Simulation summary

crystal	space group	system	method	result	observed
cesium vanadium bromide CsVBr3	P63/mmc, no. 194	AFM, alternating (0001) planes	PW91	maximum spin magnetic moment on a single atom 2.376 μ_B	CsVBr3 (CsNiCl3 type, P63/mmc): ordered moment = 1.8 μB (for V, extrapolated to 0 K, neutron diffraction)
FFeO	Pmn21, no. 31	under biaxial strain of -3.6% in the (001) plane, other dimensions fixed	r²SCAN	maximum spin magnetic moment on a single atom 3.928 μ_B; average in-plane stress (tensile positive) -13.49 GPa	unstrained FFeO (P42/mnm): ordered moment = 4.8 μB (for Fe, 4.2 K)
MnN2Si	Cm, no. 8	-4.5% uniaxial strain parallel to [001]	HSEsol	maximum spin magnetic moment on a single atom 3.891 μ_B	-
Fe-Co-In-Al compound Fe2Co4InAl	R-3m, no. 166	-	PBE	maximum spin magnetic moment on a single atom 2.774 μ_B	-
HfTi2VO8	Cmmm	+1.6% biaxial strain in the (010) plane	PBE	maximum spin magnetic moment on a single atom 0.855 μ_B	-
AlCr2SbSe6	R3, no. 146	-	PBE	maximum spin magnetic moment on a single atom 3.330 μ_B	-
manganese bismuth selenide MnBi2Se4	-	2D sheet	PBE	maximum spin magnetic moment on a single atom 4.287 μ_B	-
lithium gadolinium oxide Li5GdO4	Pmmn, no. 59	-	PBE+U	maximum spin magnetic moment on a single atom 6.850 μ_B	-